Calculated properties

## cubic InGa$_{7}$Sb$_{8}$ [F$\bar{4}$3m], interstitial indium (In$_\text{i}$)
a hydrogen-like model (on r²SCAN+rVV10's band mass) results
remark: a hydrogen-like estimate
DD-RSH-CAM donor ionization energy: 0.00 eV
depth of the deepest CTL from the closest band edge (DD-RSH-CAM functional): 0.00 eV

## GeS2 [I-42d], interstitial Cu
the study of a defect in DD-RSH-CAM (with r²SCAN's lattice and size correction) results
DD-RSH-CAM donor ionization energy: 1.27 eV
DD-RSH-CAM acceptor transition level of the defect relative to the valence band maximum: 3.37 eV
depth of the deepest CTL from the closest band edge (DD-RSH-CAM functional): 1.27 eV